InY7O12 (Pm); LDA (remark: doubtful: it includes the strain energy of another functional's geometry); excess enthalpy over a mechanical mixture of P21/m Y2O3 and P21/m In2O3: 17.39 meV per atom